DFT results

With RPBE//rev-vdW-DF2, we obtain for the reaction Ru(CH2CHCHCH2)(PhEt)* → Ru(CH2CHCHCH2)* + PhEt* on Ru(10-15) precovered with 5.9 O per nm² (1.69 nm² cell, PhEt: ethylbenzene) (remark: the layer rearranges into a higher form than its reference, and a lower one may exist; the search may have missed a lower arrangement of the layer; a lower path, on which other bonds change too, may exist; only an estimate, as no saddle converged) an activation energy from the adsorbed reactant of 0.76 eV and an ETS relative to the gas-phase reactant of 0.72 eV.
Calculations on the reaction Rh(C2H4)2(acac)* → Rh(CH3C(O)CHC(CH2)O)(C2H4)2* + H* on Rh(111) precovered with 6.4 CH3 per nm² (1.57 nm² cell, acac: acetylacetonate) with RPBE//rev-vdW-DF2 (remark: the barrier may be too high, as the path starts above the reactants' lowest state; the reactant is unbound in this method, so this means little) yield an activation energy from the adsorbed reactant of 2.74 eV.